Calculated properties

* α-cristobalite SiO₂(101) terminated by 4.9 non-geminal single silanol groups per nm², reaction O-Hf(OiPr)3* + H2O → O-Hf(OH)(OiPr)2* + iPrOH (co-reactant's ligand exchange; following O-H* + Hf(OiPr)4 → O-Hf(OiPr)3* + iPrOH; the grafted Hf is bonded to one O and one OH of the surface), surface supercell of 1.63 nm²: transition-state theory on ωB97M-V//r2SCAN+rVV10 (remark: r2SCAN+rVV10 missed its lab check on barriers; the products lie above the transition state; the reference surface relaxed to a lower form) log10 r (r in s⁻¹ per free site), from the gas phase at 1 Torr and 400 °C 4.8, log k (base 10, s⁻¹) referenced to the adsorbed state, T = 100 °C 7.0, log k (base 10, s⁻¹) referenced to the adsorbed state, T = 200 °C 8.2, log k (base 10, s⁻¹) referenced to the adsorbed state, T = 300 °C 8.9, log k (base 10, s⁻¹) referenced to the adsorbed state, T = 400 °C 9.5
* clean Si(001) 2×1 surface terminated by two atomic layers of Ge, reaction SiH2Cl2(g) → SiHCl2* + H* (dissociative adsorption) at the two atoms of one dimer (bare Ge and bare Ge), surface supercell of 2.36 nm²: transition-state theory on HSE06-D3(BJ)//r2SCAN+rVV10 (remark: r2SCAN+rVV10 missed its lab check on barriers) log10 r (r in s⁻¹ per free site), from the gas phase at 1 Torr and 400 °C 0.4, log10 r (r in s⁻¹ per free site), from the gas phase at 1 Torr and 600 °C 0.6, log10 r (r in s⁻¹ per free site), from the gas phase at 1 Torr and 800 °C 0.8, log10 r (r in s⁻¹ per free site), from the gas phase at 1 Torr and 1000 °C 1.0, log k (base 10, s⁻¹) referenced to the adsorbed state, T = 400 °C 7.0, log k (base 10, s⁻¹) referenced to the adsorbed state, T = 600 °C 8.0
* H-covered Si(001)-2×1, reaction SnCl2(g) + H* → SnHCl2* (insertion in a surface bond) at a surface Si atom, 2.36 nm² cell: transition-state theory on HSE06-D3(BJ)//r2SCAN+rVV10 with a ωB97M-V cluster correction (remark: not checked against measurements) log10 of the barrier-crossing rate in s⁻¹ per vacant site from the gas phase at 400 °C and 1 Torr -5.9, log10 of the barrier-crossing rate in s⁻¹ per vacant site from the gas phase at 600 °C and 1 Torr -4.1, log10 of the barrier-crossing rate in s⁻¹ per vacant site from the gas phase at 800 °C and 1 Torr -3.0, log10 of the barrier-crossing rate in s⁻¹ per vacant site from the gas phase at 1000 °C and 1 Torr -2.1, decadic logarithm of the unimolecular rate constant (s⁻¹) for reaction of the adsorbed complex at 400 °C 0.9, decadic logarithm of the unimolecular rate constant (s⁻¹) for reaction of the adsorbed complex at 600 °C 3.6
* β-Si₃N₄(0001) slab capped with 6.0 NH₂/nm² and 6.0 NH/nm², etch step (*N)2(*NH)SiF + H2O(g) → (*N)2SiF(OH)···*NH2 (H2O adding across the Si-N back bond (to *NH); biaxially strained by +4%), in-plane cell area of 1.62 nm²: transition-state theory on HSE06-D3(BJ)//r2SCAN+rVV10 with a CCSD(T) cluster correction (remark: r2SCAN+rVV10 missed its lab check on barriers) log₁₀ of the barrier-crossing rate (s⁻¹ per free site) from the gas phase at 25 °C and 1 Torr -20.2, log₁₀ of the barrier-crossing rate (s⁻¹ per free site) from the gas phase at 250 °C and 1 Torr -10.9, log₁₀ of the barrier-crossing rate (s⁻¹ per free site) from the gas phase at 600 °C and 1 Torr -5.8, decadic logarithm of the barrier-crossing rate constant in s⁻¹ from the adsorbed state at 25 °C -16.6, decadic logarithm of the barrier-crossing rate constant in s⁻¹ from the adsorbed state at 250 °C -5.0, decadic logarithm of the barrier-crossing rate constant in s⁻¹ from the adsorbed state at 600 °C 1.1
* 4H-SiC(0001) surface with each topmost Si atom terminated by one F atom, etch step (*C)3SiF + H(g) → (*C)2SiHF + *C• (H• breaking the Si-C back bond, from the Si side), in-plane cell area of 0.98 nm²: transition-state theory on rev-vdW-DF2//r2SCAN+rVV10 (remark: r2SCAN+rVV10 missed its lab check on barriers; a higher saddle may lie on the way; a lower path may exist; on the hexagonally stacked one of this polytype's two terraces; semilocal DFT tends to lower or remove radicals' barriers) log₁₀ of the barrier-crossing rate (s⁻¹ per free site) from the gas phase at 25 °C and 1 Torr -10.1, log₁₀ of the barrier-crossing rate (s⁻¹ per free site) from the gas phase at 250 °C and 1 Torr -3.7, log₁₀ of the barrier-crossing rate (s⁻¹ per free site) from the gas phase at 600 °C and 1 Torr -0.3
* otherwise H-terminated Ge(110), reaction AsCl3(g) → AsCl2* + Cl* (dissociative adsorption) at two bonded surface atoms (bare Ge and bare Ge), surface supercell of 1.36 nm²: transition-state theory on HSE06-D3(BJ)//r2SCAN+rVV10 with a ωB97M-V cluster correction (remark: r2SCAN+rVV10 missed its lab check on barriers) log10 r (r in s⁻¹ per free site), from the gas phase at 1 Torr and 300 °C 3.2, log10 r (r in s⁻¹ per free site), from the gas phase at 1 Torr and 400 °C 2.9, log10 r (r in s⁻¹ per free site), from the gas phase at 1 Torr and 500 °C 2.8, log k (base 10, s⁻¹) referenced to the adsorbed state, T = 300 °C 9.9, log k (base 10, s⁻¹) referenced to the adsorbed state, T = 400 °C 10.3, log k (base 10, s⁻¹) referenced to the adsorbed state, T = 500 °C 10.5